Calculated properties

| Crystal | Symmetry | System | Functional | Remark | Result |
|---|---|---|---|---|---|
| gaseous HfCpH | - | name: (cyclopentadienyl)hydridohafnium | B2GP-PLYP-D3(BJ)//ωB97X-D3(BJ) | not checked against measurements; spin-contaminated | anion vertical detachment energy 0.30 eV |
| V (single atom) / free-standing 1L h-BN with divacancy | - | - | r²SCAN+rVV10 | this method missed its lab check | binding energy (at its deepest site, against the free atom, positive if bound) 8.26 eV; energy relative to the free atom (at the transition state for passing through) -7.62 eV; energy relative to bulk V (at its deepest site) -3.35 eV; energy relative to bulk V (at the transition state for passing through) -2.71 eV; energy relative to an adatom on the pristine sheet (at its deepest site) -7.60 eV; energy relative to an adatom on the pristine sheet (at the transition state for passing through) -6.96 eV |
| compacted SiO₂ glass | - | one Kr atom, at the top of the barrier for crossing a ring of 8 Si and 8 O at one periodic cell's bottleneck, centred 1.84 Å from the nearest atom of the undisturbed structure, closest gas–glass contact Kr–O 2.57 Å | r²SCAN+rVV10 | the glass is a bond-switching model | harmonic wavenumber of the guest with the glass held still (highest mode) 200 cm-1; harmonic wavenumber of the guest with the glass held still (2nd highest mode) 130 cm-1 |
| wurtzite ZnO | P63mc | interstitial F, charge -1 | HSE06 | - | distance from F to Zn (the 4th to 6th nearest Zn) 2.53 Å; stretching force constant between F and Zn (the 4th to 6th nearest Zn) -0.3 eV/Å² |
| [La(H₂O)₉]^3+ + C₃H₂O₄^2- = [La(C₃H₂O₄)(H₂O)₈]^+ + H₂O (aqueous) | - | ligand, in any protonation state: malonate | PBE0-D3(BJ)/SMD//B3LYP-D4 with no outer waters | the same calculation in ωB97M-V/SMD missed its lab check; the method's mean absolute error on like measurements is 8.8 log units | log10 of the binding constant at 25 °C 9.3 |
| m-HfO₂ | - | manganese dopant on a hafnium site, charge +2, spin 5/2, about C1 symmetry, nucleus: O with 1 Mn at 2.05 Å and 2 Hf at 2.29 to 2.39 Å, 2.05 Å from the atom with the most spin | HSE06 | - | net p spin on the atom (in its PAW sphere) 0.696 electrons |
| adsorbed CHC on Rh(111) with preadsorbed O at 7.9 atoms/nm² | - | surface cell area 1.01 nm² | rev-vdW-DF2 | the layer rearranges into a higher form than its reference, and a lower one may exist; the search may have missed a lower arrangement of the layer | shortest bond from adsorbate C to surface Rh 1.91 Å; C-C bond length within the adsorbate 1.34 Å; C-H bond length within the adsorbate 1.09 Å |
| Hf(NMe2)4 adsorbed on β-Si3N4(0001) with 6.0 F and 6.0 NH per nm² | - | molecular adsorption, coverage 0.67 nm⁻² | r²SCAN+rVV10 | - | net Bader charge on the adsorbate 0.05 e; vacuum level shift on adsorption -0.08 eV |
| O-covered Ir(111) (0.25 ML, fcc sites, 2×2) | - | surface Ir atom (bonded to 9 Ir, and to C of the adsorbate; 1.1 Å below the adsorbate-free surface's top heavy atom) beside intact adsorbed hexafluorobutadiene, coverage = 0.98/nm2 | r²SCAN+rVV10 | at best metastable, as a reacted form is lower; a bond of the surface opens | shortest bond length Ir-Ir 2.70 Å; longest bond length Ir-Ir 2.78 Å; bond length Ir-C (to the adsorbate) 2.07 Å |
| pair of neutral Te and Ba atoms in vacuum | - | head-on impact, CM-frame energies, lowest electronic state obtained | scalar-relativistic MP2 | not checked against measurements | distance of closest approach (at 1 eV) 2.249 Å; distance of closest approach (at 3 eV) 2.157 Å; distance of closest approach (at 10 eV) 1.960 Å; distance of closest approach (at 30 eV) 1.682 Å; distance of closest approach (at 100 eV) 1.335 Å; distance of closest approach (at 300 eV) 1.032 Å |
| clean (111) facet of Cu | - | reaction triazole → C2H3N3* (with its ring open; triazole = 1,2,4-triazole), 0.88 nm² supercell | rev-vdW-DF2//r²SCAN+rVV10 | r2SCAN+rVV10 missed its lab check on barriers | activation barrier (from the adsorbed state) 1.84 eV; transition-state energy (relative to the separated reactants) 1.08 eV |
| amorphous indium gallium zinc oxide with an atomic ratio of In:Ga:Zn = 10:1:1 | - | O atom (bonded to 4 In at 2.09 to 2.28 Å), sample 1, generated by quenching, no defect introduced | LAK on r²SCAN geometries | such values missed their lab check; a learned potential made the glass | quadrupole coupling C_Q of ¹⁷O -2.49 MHz |
| hafnium-doped P6₃mc ZnO with 1.39% substitution on the zinc sublattice (5.9×10²⁰ dopant atoms/cm³) | - | non-SOC calculation, ordered array of neutral impurities, host at its undoped r2SCAN lattice constants | LAK on r²SCAN geometries | not checked against measurements | dopant scattering potential for electrons (rms matrix element times cell volume, between states 0.40 Å⁻¹ apart and 0.54 eV from the band edge) 90 eV Å³ |
| initially clean RuAl(110) after adsorption of 8.0 O atoms per nm² | - | reaction 1/2 O2(g) → O(surface), 1.00 nm² surface cell | RPBE//r²SCAN+rVV10 | r2SCAN+rVV10 missed its lab check; a rebuilt layer, which a real surface needn't reach; r2SCAN+rVV10's magnetism here may be an artefact | mean reaction energy (from zero up to this coverage) -3.13 eV; mean reaction energy (from 4.0 per nm² up to this coverage) -3.64 eV |
| gas-phase dissociative electron attachment e⁻ + Bi(vinyl) → Bi⁻ + C2H3 | - | - | B2GP-PLYP-D3(BJ)//ωB97X-D3(BJ) | not checked against measurements | thermochemical threshold energy at 0 K 1.12 eV |
| polar orthorhombic (Pca21) HfO2 with Te on 3.12% of the cation sites | - | stress-free, one quasi-random Hf31TeO64 cell | LDA | not checked against measurements | Hill bulk modulus 235 GPa; Hill shear modulus 118 GPa |